{"formula": "La₆Bi₅Se", "sg": "C2/m, no. 12", "xc": "r2SCAN+rVV10", "states at the Fermi level [per eV per atom]": 0.24}
{"formula": "TiCoRuGe", "sg": "F-43m, no. 216", "xc": "DFT-r2SCAN", "states at the Fermi level [per eV per atom]": 0.34}
{"formula": "Pd₆ZnBi", "sg": "P4/mmm, no. 123", "xc": "DFT-r2SCAN", "states at the Fermi level [per eV per atom]": 0.73}
{"formula": "Sr₂ZrNbO₆", "sg": "Fm-3m, no. 225", "xc": "DFT-r2SCAN", "states at the Fermi level [per eV per atom]": 0.22}
{"formula": "Ra₂EuWO₆", "sg": "Fm-3m, no. 225", "xc": "DFT-r2SCAN", "states at the Fermi level [per eV per atom]": 0.22}
{"formula": "IrAuZn₂", "sg": "P4/mmm, no. 123", "xc": "DFT-r2SCAN", "states at the Fermi level [per eV per atom]": 0.20}
{"formula": "MoCrP", "sg": "Pnma, no. 62", "xc": "DFT-r2SCAN", "states at the Fermi level [per eV per atom]": 0.68}
{"formula": "Sn4Te3Se", "sg": "Cmmm", "xc": "r2SCAN+rVV10", "states at the Fermi level [per eV per atom]": 0.011}